Formula	Space group	Method	Result
Mn2GeO4	Pnma	HSE	computed least direct gap 2.89 eV
Mg2RhHg2	I4/mmm	r²SCAN	states at the Fermi level 0.33 per eV per atom
MgAuZn11	C2/m	r²SCAN	plasma frequency 6.40 eV; rms Fermi velocity 9.29 ×10⁵ m/s; resistivity times mean free path 12.1 ×10⁻¹⁶ Ω m²; lowest plasma frequency 5.91 eV; highest plasma frequency 6.91 eV; resistivity times mean free path along best axis 11.0 ×10⁻¹⁶ Ω m²
ScHfNi2	Amm2	r²SCAN	states at Fermi level with spin-orbit coupling 0.58 per eV per atom; cohesive energy with spin-orbit coupling 5.26 eV/atom
Lu3TlC	Pm-3m	r²SCAN	elastic constant (C11) 214 GPa; elastic constant (C12) 34.2 GPa; elastic constant (C44) 77.1 GPa
Ca2Ag4Al5	Fmmm	r²SCAN	resistivity times mean free path along worst axis 33.9 ×10⁻¹⁶ Ω m²
Zr2Cd	I4/mmm	r²SCAN	electrons per atom (filled shells, Zr 4d) 3.2; band centre from the Fermi level (filled shells, Zr 4d) -1.37 eV; electrons per atom (filled shells, Cd 4d) 9.9; band centre from the Fermi level (filled shells, Cd 4d) -8.92 eV
TiIrO4	Pc	HSE	computed band gap 1.04 eV
Rb2TaNbO6	Fm-3m	r2SCAN shifted to the HSE06 gap	refractive index at long wavelengths 2.24; electronic permittivity 5.02; refractive index at 589 nm 2.34; Abbe number 15; onset of direct absorption at 1 per μm 3.56 eV; computed onset above band gap 0.51 eV
Ti2FeIn	P4/mmm	r²SCAN	permittivity at 633 nm (ε1) 4.0; permittivity at 633 nm (ε2) 22
SrHf4(PO4)6	R-3	r²SCAN	nearest neighbours (P–O) 1.52 Å; nearest neighbours (Hf–O) 2.01 Å; nearest neighbours (Sr–O) 2.60 Å
K2Pd2US4	C2/m	r²SCAN	states at the Fermi level per eV per atom of its element (Pd 4d) 0.33; states at the Fermi level per eV per atom of its element (U 6d) 0.060; states at the Fermi level per eV per atom of its element (U 5f) 0.39; states at the Fermi level per eV per atom of its element (S 3p) 0.12
KAgNpTe3	Cmcm	HSE	computed band gap 1.26 eV
Sc2RhGa2	P4/mbm	r²SCAN	absorption of a small sphere in water (400 to 700 nm) 16 μm²/μm³; absorption of a small sphere in water (700 to 1350 nm) 5.5 μm²/μm³
Tl2AuSn3S8	R3m	HSE	computed band gap 0.00 eV
ZrRu4Al3	P4/mmm	r²SCAN	unscreened plasma energy of free electrons 5.06 eV; least unscreened plasma energy over polarisations 4.97 eV; sunlight absorbed by an opaque piece 45 %; daylight through a 10 nm film 42 %; mean interband ε2 from 800 to 2500 nm 24